Simulation summary

crystal  space group  case  functional  remark  result
ordered Zr0.8Ti0.2C(1 0 0) surface  C2/m  19.0 Å film  GGA-PBE  -  computed band gap 0.00 eV
CsCl-type AgZn  -  -  AM05  -  density of states within about 0.4 eV of the Fermi level 0.227 states/eV per atom
HfSTe  -  neutral S-on-Te antisite in a sheet, under +2% of biaxial strain in its plane, 36-atom cell  GGA-PBE  -  height between the outermost atoms 3.192 Å; mean outward shift of the defect site's first shell of neighbours -0.039 Å; largest shift of a host atom 0.068 Å
GaAlNP(11-20) surface  P3m1  5.2 Å film  RPBE  doubtful: it includes the strain energy of another functional's geometry  surface energy 0.42 J/m²
MgZnTe2  P3m1  neutral Zn vacancy (site 2 of 2), 32-atom cell  r2SCAN+rVV10  doubtful  net spin moment of the cell 0.116 μB; largest spin moment on one atom 0.026 μB
Si2CGe(11-20) surface  R3m  5.2 Å film  WC  -  work function 4.77 eV
FeCoPd(1 1 0) surface  I4mm  3.9 Å film  GGA-PBEsol  -  mean distance to the nearest neighbour 2.356 Å; distance between the film's outermost nuclei 1.962 Å; shortest distance between two atoms 2.269 Å
ordered Li2Se0.75S0.25  Pm-3m  -  GGA-PBE  -  bulk modulus 35 GPa